[optPBE-vdW] SiCl3 (space group R-3, rhombohedral), at 8 GPa (remark: without LO-TO splitting): maximum zone-center phonon frequency (no LO-TO splitting) = 644 cm⁻¹
[HSEsol] TaTi3C2 (space group Pm), on the lattice of HfTi3C2: calculated Eg = 0.00 eV
[MACE-MPA-0 (machine-learned potential)] Cs2Ag2ZrS3Se (space group P1, triclinic): isotropic shear modulus μ (Hill approximation) = 12.24 GPa, Young's modulus (Voigt–Reuss–Hill average) = 30.98 GPa, Hill-averaged Poisson ratio = 0.265, longitudinal sound velocity vl (polycrystalline) = 2.960 km/s, aggregate shear-wave velocity VS = 1.673 km/s, elastic Debye temperature θD = 175.3 K
[r2SCAN+D3(BJ)] Sc2C (space group P6_3mc, hexagonal): formation energy from the elements = -0.62 eV per atom
[LDA] InGa2AlP4 (space group P-4m2): cell volume per atom = 21.2 Å^3/atom
[r²SCAN] RbCa2Cl5 (space group Immm, orthorhombic), at 4.5 GPa: calculated Eg = 5.00 eV
[HSE] Zn6SnO8 (space group Fm-3m, cubic): calculated minimum vertical band gap = 2.909 eV
[r²SCAN] zinc-blende CdS (space group F-43m), -1.5% uniaxial strain along [111]: strain energy = 1.336 meV atom⁻¹, uniaxial tensile stress (negative in compression) = -0.990 GPa